Simulation summary

Q: What does r2SCAN give for Sr3ScAu4 in Im-3m, #229?
A: The ΔEf is -0.69 eV/atom.

Task: estimate the G0W0@r2SCAN, before the exciton result for BaIn2C2 in P-3m1, #164.
Answer: theoretical QP gap Eg (G₀W₀, no e–h interaction) 0.40 eV

Task: estimate the HSE06 result for aluminum oxide in R-3, #148.
Answer: theoretical minimum direct energy gap 7.38 eV
In experiments on Al2O3 (α (sapphire), R-3c), the band gap is 8.8 eV.

Q: What does diffusion Monte Carlo on cohesion (with LDA's fixed nodes, against r2SCAN+rVV10) give for CFC-12 in Fdd2, #43?
A: The ΔE_coh (DMC − DFT) is -0.11 eV/atom.

Task: estimate the r2SCAN result for MnRhAs in P-62m, #189.
Answer: calculated density 8.58 g/cm^3, energy above the convex hull of competing phases -19 meV per atom, E_coh per atom 4.36 eV/atom and electronic DOS g(EF) 0.54 per eV per atom

Q: What does r2SCAN give for SrGaSn in P6_3/mmc, #194?
A: The G is 30 GPa and the E is 74 GPa.

Task: estimate the PBE0 result for SmCrTeO6 in P-31c, #163 (remark: 4f levels left out).
Answer: theoretical VBM–CBM gap 5.35 eV

Task: estimate the r2SCAN result for GdZnGe in P63/mmc.
Answer: highest magnetic moment on any atom 7.12 μ_B, saturation magnetisation μ_0M_s 0.00 T, absolute DOS spin polarization at EF 0.00 % and lowest energy among non-FM spin configurations, referenced to FM -8 meV per magnetic atom

Task: estimate the r2SCAN result for V5SiC2 in I4/mcm, #140.
Answer: atomic volume 10.6 Å^3/atom

Task: estimate the r2SCAN result for Pb3CrO6 in Cmc2_1, #36.
Answer: ΔEf -1.57 eV/atom

Task: estimate the r2SCAN+rVV10 result for the (100) surface of NaAgCdS2 in P2/m.
Answer: surface formation energy 0.50 J m⁻²

Task: estimate the HSE06 result for CaAl2Se2S2 in Cccm, #66.
Answer: theoretical VBM–CBM gap 4.31 eV

Task: estimate the r2SCAN result for LiIr2O6 in P4_2/mnm, #136.
Answer: calculated density 8.73 g/cm^3, energy above the convex hull of competing phases 5 meV per atom, E_coh per atom 4.69 eV/atom and electronic DOS g(EF) 0.52 per eV per atom

Task: estimate the r2SCAN+rVV10 result for Nb3MoRu in I4mm, #107.
Answer: ΔEf -0.23 eV/atom

Task: estimate the optB86b-vdW result for Sb3Se4 in C2/m, #12.
Answer: calculated density 5.81 g/cm^3, energy above the convex hull of competing phases 65 meV per atom and electronic DOS g(EF) 0.28 per eV per atom

Q: What does r2SCAN give for Dy6CoTe2 in Amm2, #38?
A: The ΔEf is -0.74 eV/atom.